Compound	Case	Theory	Remark	Result
short-circuited V(111)/Pca2_1-Hf₀.₅Zr₀.₅O₂(001)/V(111) heterostructure	8 cation planes thick, ordered alloy, bcc V strained to fit the film, abrupt single-domain model, polarization counted from cubic fluorite, planes counted from the interface that the polarization points away from	r2SCAN+rVV10	not checked against measurements; an electrode reconstructed	local density of states at the Fermi energy in cation plane 1 0.17 per eV per cation; local density of states at the Fermi energy in cation plane 2 0.015 per eV per cation; local density of states at the Fermi energy in cation plane 3 0.0011 per eV per cation; local density of states at the Fermi energy in cation plane 4 0.00011 per eV per cation; local density of states at the Fermi energy in cation plane 5 0.00015 per eV per cation; local density of states at the Fermi energy in cation plane 6 0.0014 per eV per cation
K interstitial in a-Ta₄N	relaxed from the largest voids, site-averaged	PBEsol on r2SCAN geometries	not checked against measurements; a learned potential made the glass	formation energy in the K-rich limit (bulk K reference) 4.50 eV
InGaZnO₄ in the amorphous state	reaction In-O + NH3 → In-NH2 + H-O of one molecule with one In-O bond, at one 2.27 Å bond picked for a low product, with the attacked In bonded to 5 O, and the leaving O to 1 Ga, 2 Zn and 1 In at angles of 90°, 95° and 118° to the bond, with the molecule beside it, before it reacts	r2SCAN+rVV10	a learned potential made the glass; other bonds change too	net charge on the attacked In by Bader partitioning 1.90 e; Bader charge on the leaving O atom -1.28 e; partial charge (Bader) on the molecule's N -1.32 e; atoms-in-molecules (AIM) net charge of the transferred hydrogen 0.48 e
reaction CH₄* → CH₃* + H* on Si-terminated NbSi₂(10-12) precovered with 7.8 CH₃ per nm²	slab cell with a surface area of 1.53 nm²	r2SCAN+rVV10//rev-vdW-DF2	the same calculation in rev-vdW-DF2 missed its lab check on clean surfaces' barriers; the surface itself rearranges; the layer rearranges into a higher form than its reference, and a lower one may exist; may include a further rebuilding of the surface	reverse reaction barrier with respect to separately adsorbed products 0.84 eV